splitting of CHCHCH* into C2H2* and CH* on the tetragonal MoSi2(112) surface with silicon as the outermost layer by r2SCAN+rVV10//rev-vdW-DF2 (remark: the same calculation in rev-vdW-DF2 missed its lab check; the surface itself rearranges) -> barrier height from the adsorbed reactant to the transition state 1.17 eV
gaseous B(vinyl), name: vinylboron by ωB97M-V//ωB97X-D3(BJ) -> B 2s component of the MO emptied upon vertical ionization 44 %, B 2p component of the MO emptied upon vertical ionization 38 %, C 2p component of the MO emptied upon vertical ionization 7 %, residual weight of the vertically ionized orbital after projecting out the occupied free-atom shells 5 %, RMS radius of the orbital vacated by vertical ionization 1.4 angstrom